DFT results

DFT (r2SCAN) gives Sr2Ir3AuGa4 (P-4m2) a reflectance at a wavelength of 450 nm of 56 %, a reflectance at a wavelength of 550 nm of 56 %, a reflectance at a wavelength of 633 nm of 58 % and a reflectance at a wavelength of 650 nm of 58 %.

DFT (r2SCAN) predicts that ScHfIrGa (P4mm) has a reflectance at a wavelength of 450 nm of 49 %, a reflectance at a wavelength of 550 nm of 50 %, a reflectance at a wavelength of 633 nm of 55 % and a reflectance at a wavelength of 650 nm of 56 %.